Calculated properties

DFT (PBEsol) run on V3IrAl2 (30-31) surface (P6/mmm, #191) finished: surface energy σ = 2.49 J/m2
r2SCAN meta-GGA run on ThCo2Si2 (I4/mmm, #139) finished: net magnetic moment μ = 0.29 μB/atom